First-principles data

r2SCAN meta-GGA run on GaSr2N [Pnma, no. 62] finished: G = 29 GPa, Young's modulus = 70 GPa